Indium on the tungsten site (next to 2 S and 4 Se) in Ta₂W₂SSe₇ (No. 6) (1-in-8 replacement) was studied in rVV10, where its electronic DOS in a window of about ±0.4 eV centered on the Fermi energy equals 0.464 states/eV per atom.